Calculated properties

Cs2Cd2SnTe4 (C2/m) by PBE0 → computed bandgap energy 2.1 eV